Computed values

| compound | space group | functional | remark | energy per atom referenced to the P42/mnm structure [meV per atom] |
|---|---|---|---|---|
| HgTe | F-43m, #216 | Stillinger-Weber (force field) | - | -71.29 |
| CO2 | Pa-3 | RPA@r²SCAN | - | -5.69 |
| TaS₂ | Pa-3, #205 | MACE-MPA-0 (machine-learned potential) | doubtful: it includes the strain energy of another functional's geometry | 291.6 |
| CSe2 | Cmce | PBEsol+D3 | doubtful: it includes the strain energy of another functional's geometry | -28.61 |
| KrF₂ | Fm-3m, #225 | r2SCAN meta-GGA | doubtful: it includes the strain energy of another functional's geometry | 831.1 |